Computed values

LDA predicts that cubic Ga<sub>3</sub>Al (Pm-3m) has a D(E) averaged from about 0.2 eV below to about 0.2 eV above E<sub>F</sub> of 0.413 states/eV per atom.
LDA predicts that trigonal HfZrSe<sub>2</sub>Te<sub>2</sub> (P-3m1) (-1% biaxial strain parallel to (0001)) has a D(E) averaged from about 0.2 eV below to about 0.2 eV above E<sub>F</sub> of 0.264 states/eV per atom.
HSE06 gives tetragonal Ni<sub>2</sub>Cu<sub>2</sub>Al (I4/mmm) (+2% biaxial strain parallel to (001)) (remark: doubtful: it relaxed to a cell whose proportions differ from the given one's by over 8%) a D(E) averaged from about 0.2 eV below to about 0.2 eV above E<sub>F</sub> of 0.273 states/eV per atom, an E(ε) − E(0) of 1.586 meV/atom and a mean in-plane stress σ<sub>∥</sub> (positive = tensile) of 0.531 GPa.
HSE06 gives orthorhombic NbIr<sub>5</sub> (Cmmm) a D(E) averaged from about 0.2 eV below to about 0.2 eV above E<sub>F</sub> of 0.394 states/eV per atom.